We ran r²SCAN on HSE06 geometries on a Mn substitutional in cubic diamond (C) (charge +1, spin 1, about C3v symmetry, nucleus: C with 4 C at 1.54 Å, 3.56 Å from the atom with the most spin, mean of 6 alike) (remark: in a test radical the isotropic part was over 25% off the all-electron value) and found that its carbon-13 contact hyperfine coupling is 0.27 MHz and its axial component b of the carbon-13 hyperfine tensor (A∥ = a + 2b) is 0.49 MHz.
We ran r²SCAN on HSE06 geometries on Be on Si's site next to P on Si's site in 4H-SiC (P63mc) (4H polytype, charge 0, spin 1/2, on the hexagonal site of Si and the quasi-cubic site of Si, about C1 symmetry, nucleus: C with 1 Be at 1.81 Å and 3 Si at 1.84 to 1.86 Å, 3.2 Å from the atom with the most spin) (remark: in a test radical the isotropic part was over 25% off the all-electron value) and found that its carbon-13 contact hyperfine coupling is 15.5 MHz and its axial component b of the carbon-13 hyperfine tensor (A∥ = a + 2b) is 6.51 MHz.
We ran DD-PBE0 on HSE06 geometries on C on N's site next to O on N's site in Si2N2O (Cmc21) (charge +1, spin 1/2, about C1 symmetry, nucleus: C with 3 Si at 1.79 to 1.82 Å, part of the defect and with the most spin) and found that its carbon-13 contact hyperfine coupling is 64.0 MHz, its axial component b of the carbon-13 hyperfine tensor (A∥ = a + 2b) is 67.9 MHz and its integrated spin magnetization in the atom's Voronoi volume is 0.806 electrons.
When a Be atom occupying a B lattice site next to a C atom occupying a N lattice site in hexagonal BN (at the measured lattice, charge +1, spin 1/2, about Cs symmetry, nucleus: C with 2 B at 1.53 Å and 1 Be at 1.75 Å, part of the defect, 2.59 Å from the atom with the most spin) is calculated with HSE06 hybrid DFT, the carbon-13 contact hyperfine coupling is 22.1 MHz, the axial component b of the carbon-13 hyperfine tensor (A∥ = a + 2b) is -35.2 MHz, the integrated spin magnetization in the atom's Voronoi volume is -0.116 electrons, the PAW-sphere s spin population of the atom is 0.002 electrons and the l = 1 component of the spin population in the atom's PAW sphere is -0.033 electrons.
When a C atom occupying a Si lattice site next to a Mg atom occupying a Si lattice site in beta-Si₃N₄ (charge -1, spin 1/2, about C1 symmetry, nucleus: C with 3 N at 1.31 to 1.42 Å, part of the defect, 2.65 Å from the atom with the most spin) is calculated with r²SCAN on HSE06 geometries (remark: in a test radical the isotropic part was over 25% off the all-electron value), the carbon-13 contact hyperfine coupling is 0.12 MHz and the axial component b of the carbon-13 hyperfine tensor (A∥ = a + 2b) is 0.64 MHz.
When a C atom occupying an Al lattice site next to an Y atom occupying an Al lattice site in α-Al₂O₃ (charge +2, spin 1/2, about C1 symmetry, nucleus: C with 3 O at 1.29 to 1.30 Å, part of the defect, 2.99 Å from the atom with the most spin) is calculated with PBEsol on HSE06 geometries, the carbon-13 contact hyperfine coupling is -0.09 MHz, the axial component b of the carbon-13 hyperfine tensor (A∥ = a + 2b) is 0.47 MHz and the integrated spin magnetization in the atom's Voronoi volume is 0.000 electrons.
When a C atom occupying a N lattice site next to a Hf atom occupying an Al lattice site in AlN (charge -1, spin 1/2, about Cs symmetry, nucleus: C with 3 Al at 1.90 to 1.91 Å and 1 Hf at 2.05 Å, part of the defect, 2.05 Å from the atom with the most spin) is calculated with HSE06 hybrid DFT (remark: rough, as it's sensitive to the k-mesh), the carbon-13 contact hyperfine coupling is 6.27 MHz and the axial component b of the carbon-13 hyperfine tensor (A∥ = a + 2b) is 1.01 MHz.